Calculated properties

Co₄HfZrGe₄ (Cmmm) | DFT-PBEsol | atomic volume 14.1 Å³/atom